DFT results

* AgO4I (space group I-42m): vdW-DF lowest ω_opt(Γ) (< 0 if imaginary) 62.35 cm^-1
* ordered In0.5Al0.5N (space group P3m1), -0.5% uniaxial strain along [0001]: PBEsol lowest ω_opt(Γ) (< 0 if imaginary) 143.0 cm^-1
* TiCoAl2 (space group P4/mmm): MACE-MPA-0 (machine-learned potential) lowest ω_opt(Γ) (< 0 if imaginary) 172.4 cm^-1
* MgHgZnTe3 (space group Cm): MACE-MPA-0+D3(BJ) (machine-learned potential) lowest ω_opt(Γ) (< 0 if imaginary) 31.30 cm^-1
* Hg2AsBr (space group P3m1), on the lattice of Cd2AsBr: MACE-MPA-0 (machine-learned potential) lowest ω_opt(Γ) (< 0 if imaginary) 18.66 cm^-1
* NiSi2 (space group Fm-3m), -1% uniaxial strain along [001]: GFN1-xTB (tight binding) lowest ω_opt(Γ) (< 0 if imaginary) 172.2 cm^-1
* tetrataenite (NiFe), -1.5% biaxial strain in the (100) plane: PBEsol lowest ω_opt(Γ) (< 0 if imaginary) 221.6 cm^-1
* CdI2-type HfSe2: LDA lowest ω_opt(Γ) (< 0 if imaginary) 98.69 cm^-1
* Zn6SeS2Te3 (space group P31m): Stillinger-Weber (force field) lowest ω_opt(Γ) (< 0 if imaginary) 81.01 cm^-1
* CaAg4PSb (space group R3m): PET-MAD-S 1.6 (machine-learned potential) lowest ω_opt(Γ) (< 0 if imaginary) 47.79 cm^-1
* 3R-MoSe2, -2% biaxial strain in the (0001) plane: LDA lowest ω_opt(Γ) (< 0 if imaginary) 173.9 cm^-1
* Ga4Te3Se (space group P3m1): PET-OMAD-S+D3(BJ) (machine-learned potential) lowest ω_opt(Γ) (< 0 if imaginary) 23.58 cm^-1
* BaAgBi (space group P63/mmc), at 1.5 GPa: r²SCAN lowest ω_opt(Γ) (< 0 if imaginary) 35.17 cm^-1
* ordered KAl1.5Ga1.5 (space group R3m): PET-MAD-S 1.6 (machine-learned potential) lowest ω_opt(Γ) (< 0 if imaginary) -30.58 cm^-1
* Sc2YN3 (space group P-3m1): SevenNet-0 (machine-learned potential) lowest ω_opt(Γ) (< 0 if imaginary) 137.9 cm^-1
* Sc2InGaS6 (space group R3): MACE-MPA-0 (machine-learned potential) lowest ω_opt(Γ) (< 0 if imaginary) 74.72 cm^-1
* Ag2CuAl (space group Pmm2): PET-MAD-S 1.6 (machine-learned potential) lowest ω_opt(Γ) (< 0 if imaginary) 82.29 cm^-1
* HfSSe (space group P3m1), -0.75% uniaxial strain along [1-100]: PET-OMAD-S+D3(BJ) (machine-learned potential) lowest ω_opt(Γ) (< 0 if imaginary) 114.2 cm^-1
* MoHfCN (space group I-4m2): SevenNet-0 (machine-learned potential) lowest ω_opt(Γ) (< 0 if imaginary) 69.49 cm^-1
* B3PAsSb (space group P3m1): LDA lowest ω_opt(Γ) (< 0 if imaginary) 104.9 cm^-1
* La2Si2O7 (space group Fd-3m), -1.6% uniaxial strain along [001]: MACE-MPA-0+D3(BJ) (machine-learned potential) lowest ω_opt(Γ) (< 0 if imaginary) 51.01 cm^-1
* AlBNAs (space group R3m): PET-OMat-S (machine-learned potential) lowest ω_opt(Γ) (< 0 if imaginary) 154.1 cm^-1
* ordered Sn0.9Si0.1 (space group R3m): PET-OMAD-S (machine-learned potential) lowest ω_opt(Γ) (< 0 if imaginary) 23.34 cm^-1
* Cu2SSe (space group P-6m2): MACE-MPA-0 (machine-learned potential) lowest ω_opt(Γ) (< 0 if imaginary) 74.70 cm^-1